Simulation summary

With r2SCAN+rVV10, we obtain for BaTeSe (Imm2) a CIE L* of 61, a CIE 1976 a* coordinate of 5, a CIELAB b* of 2 and a CIE 1976 a,b chroma of 5.